{"formula": "orthorhombic Zn2PN3", "sg": "Cmc2_1", "case": "substitutional Se on the N site (next to 1 P), substituted fraction x = 1/18", "xc": "DFT-PBEsol", "substitution energy [eV]": 3.92}
{"formula": "W2S2SeTe", "sg": "P3m1", "case": "As substituting for Te (site 2 of 2), 1 in 6", "xc": "rVV10", "substitution energy [eV]": 0.09}
{"formula": "cubic TiMnCoPt", "sg": "F-43m", "case": "substitutional Hf on the Ti site, substituted fraction x = 1/8", "xc": "optPBE-vdW", "remark": "doubtful: it includes the strain energy of another functional's geometry", "substitution energy [eV]": -0.07}
{"formula": "cubic Cu2In", "sg": "Fd-3m", "case": "substitutional Mg on the In site, substituted fraction x = 1/8", "xc": "vdW-DF-cx", "remark": "doubtful: it includes the strain energy of another functional's geometry", "substitution energy [eV]": -0.47}
{"formula": "monoclinic HfSe3", "sg": "P2_1/m", "case": "substitutional Ce on the Hf site, substituted fraction x = 1/8", "xc": "HSE06+D3(BJ)", "remark": "doubtful: it includes the strain energy of another functional's geometry", "substitution energy [eV]": -0.62}
{"formula": "Nb2TiSe6", "case": "substitutional P on the Se site (next to 1 Nb and 2 Ti) in a sheet, substituted fraction x = 1/18", "xc": "r2SCAN-L", "remark": "doubtful: it includes the strain energy of another functional's geometry", "substitution energy [eV]": 1.10}
{"formula": "orthorhombic AuIn3SnSb", "sg": "Pmm2", "case": "substitutional Bi on the Sn site, substituted fraction x = 1/4", "xc": "DFT-PBEsol", "remark": "doubtful", "substitution energy [eV]": -0.01}
{"formula": "tetragonal Zr2Ru3In", "sg": "P4/mmm", "case": "substitutional Au on the Ru site (next to 6 Ru and 8 Zr), substituted fraction x = 1/12", "xc": "MACE-MPA-0 (machine-learned potential)", "substitution energy [eV]": 0.59}
{"formula": "monoclinic Ga6NP3As2", "sg": "Pm", "case": "substitutional Hg on the Ga site (site 5 of 6), substituted fraction x = 1/12", "xc": "r2SCAN+D3(BJ)", "substitution energy [eV]": 1.40}
{"formula": "GaAlCl4", "sg": "P21/c", "case": "S substituting for Cl (site 2 of 4), 1 in 16", "xc": "SevenNet-0 (machine-learned potential)", "remark": "doubtful: it includes the strain energy of another functional's geometry", "substitution energy [eV]": 1.92}
{"formula": "tetragonal MgAl2Se4", "sg": "P-42m", "case": "substitutional Ga on the Al site, substituted fraction x = 1/8", "xc": "DFT-r2SCAN", "substitution energy [eV]": 0.82}
{"formula": "alpha-PbO2", "sg": "Pbcn", "case": "substitutional Se on the Pb site, substituted fraction x = 1/8", "xc": "optB86b-vdW", "remark": "doubtful: it includes the strain energy of another functional's geometry", "substitution energy [eV]": 1.40}